Calculated properties

formula  theory  remark  energy change on segregation from the lowest-energy site in bulk Ru (negative if energetically favourable) [eV]
W diffusion along the (11-21)[1-100] symmetric tilt grain boundary in hcp Ru  r2SCAN meta-GGA  this method missed its lab check  -0.17